* Ca2MgN2 (No. 12), (001) in-plane biaxial strain of -0.5%: MACE-MPA-0 (machine-learned potential) (remark: without LO-TO splitting) highest zone-center phonon 524 cm⁻¹
* GaAl2N3 (Imm2), at 5 GPa: PBEsol (remark: without LO-TO splitting) highest zone-center phonon 737 cm⁻¹